Computed values

Q: What does r²SCAN give for Ag3ClBr2 (P-3m1, No. 164)?
A: The C33 is 55.04 GPa and the C44 is 12.36 GPa.